Simulation summary

La6MoO12 (R-3, #148) by r2SCAN, Reuss's bound at 300 K => Reuss bulk modulus at 300 K by r2SCAN 124.9 GPa
Mn5Fe5Si6 (Amm2, #38) by r²SCAN => density 6.24 g/cm³, energy above competing phases 10 meV/atom, cohesive energy 4.56 eV/atom, states at Fermi level 0.55 per eV per atom
Dy3Co3Cu (Cmcm) by r²SCAN (remark: 4f moments left out) => largest atomic moment 1.43 μB, magnetisation 0.00 T, size of the spin polarisation at Fermi level 0.00 %, lead of parallel spins over the best other order -46 meV per magnetic atom
TiTaRu2 (Fm-3m, #225) by the RPA on formation and cohesion (on r2SCAN's orbitals) => cohesive energy by the RPA 7.00 eV per atom
K2CaBr4 (Pbam, #55) by r²SCAN => bulk modulus 17 GPa
NbNiAs (Pnma, #62) by the RPA on formation and cohesion (on r2SCAN's orbitals) => cohesive energy by the RPA 5.28 eV per atom, formation energy by the RPA -0.60 eV per atom
Mg5Se4S (Immm, #71) by AFQMC on cohesion (with the RPA's size correction) => cohesive energy by AFQMC 3.691 eV per atom, share of the cohesive energy that comes from correlation 33 %
Mn2B3(131) slab (Cmcm, #63) by r²SCAN => surface energy 1.89 J/m2
Ca2NI (P63/mmc), (0001) surface by r²SCAN => surface energy 0.35 J/m2
CePdPtGe2 (P4/nmm, #129) by r²SCAN => shear modulus 43 GPa, Young's modulus 117 GPa
Ga8BiAs7 (F-43m, #216) by r2SCAN+rVV10 => formation energy -0.35 eV/atom
CoPd4 (I4/mmm, #139) by r²SCAN => largest atomic moment 2.28 μB, magnetisation 0.52 T, size of the spin polarisation at Fermi level 58 %, lead of parallel spins over the best other order 9 meV per magnetic atom
HfAu (P4/nmm, #129) by optB86b-vdW => density of Hf d states at the Fermi level 0.62 per eV per Hf atom
CuCdGaS3 (C2221) by r2SCAN+rVV10 => formation energy -0.72 eV/atom
ZrNb2C2 (R3m, #160) by r²SCAN => volume 13.8 Å³/atom
NaTe (Pbcn, #60) by HSE => volume 30.4 Å³/atom